DFT results

| Compound | Space group | Case | Functional | Remark | Result | experiment |
|---|---|---|---|---|---|---|
| Pd5AuIn6 | P2/m | neutral Pd vacancy (site 2 of 3), 24-atom cell | r2SCAN-L | - | density of states within about 0.4 eV of the Fermi energy 0.340 states/eV per atom | - |
| melilite-type Ba2FeGe2O7 | - | Bi_Ge center, site fraction 1/8 | HISS | - | calculated energy separation between the highest filled and lowest empty states 3.370 eV; total magnetization of the cell 17 μB; max. atomic spin moment m_s 3.937 μB | - |
| LaAuS2 | Pc | neutral S interstitial, 32-atom cell, from the pure elements | HSE06 hybrid DFT | - | ΔE_f 0.2 eV | - |
| orthorhombic Ca2SnO4 | No. 55 | Pb_Sn center, site fraction 1/4 | optB88-vdW | - | calculated largest gap near E_F 2.464 eV; calculated energy separation between the highest filled and lowest empty states 2.464 eV | undoped Ca2SnO4 (Pbam): band gap 5.05 eV |
| rhombohedral NaGeP | No. 160 | Na_i⁰ center, vs. pure elements, 48 atoms/cell | PET-OMat-S (machine-learned potential) | - | ΔE_f 0.9 eV | - |
| AgBSe2 | P-1 | - | rVV10 | - | ΔE_f 0.0 eV atom⁻¹ | - |
| monoclinic NbW3S4Te4 | No. 6 | Sc_W center (next to 1 S), site fraction 1/6 | PBEsol+DMFT | - | largest screened d-shell local moment in the paramagnetic phase 0.149 μB; largest instantaneous d-shell moment m_inst 1.696 μB | - |
| In2AlSb3 | Cmc21 | (100) surface, 8.9 Å film | HSE06 hybrid DFT | - | calculated bandgap energy 0.0 eV | - |
| tetragonal CuCd6InO8 | No. 111 | V_O⁰ center (next to 3 Cd and 1 In), vs. pure elements, 32 atoms/cell | r2SCAN meta-GGA | - | ΔE_f 3.3 eV | - |
| In2BiS4 | Imma | - | DFT-LDA | doubtful: it includes the strain energy of another functional's geometry | ΔE_f -0.6 eV atom⁻¹ | - |
| Sc2TeSe | R-3m | neutral Te interstitial, 28-atom cell | r2SCAN meta-GGA | - | largest atomic shift in the host crystal 1.487 Å | - |
| Nb2W2S5Te3 | Pm | Ta substituting for Nb (4-fold site), 1 in 4 | rVV10 | - | cell length a 5.946 Å; lattice constant b 3.418 Å; length of lattice vector c 13.22 Å; mean distance between the dopant and its 4 nearest neighbours 2.466 Å; relative variation of the volume per atom -0.030 % | - |